Simulation summary

We ran a mean-field microkinetic model on rev-vdW-DF2 (worse than guessing on published processes) on thermal ALD of Ir on Ir(111) from Ir(Me-amd)(CO)2, then AlH3(N(CH3)3) (doses: 10 Pa for 2 s then 100 Pa for 10 s, with 5 s purges, Me-amd: N,N'-dimethylacetamidinate) (remark: this model missed its lab check; the model has no sink for the precursor's carbon, so any that stays limits growth; no growth of Ir, with solid C favoured; that may be false, as this functional puts deposition too far uphill; not yet steady) and found that its net Ir growth per cycle (100 °C) is 0.020 atoms/nm².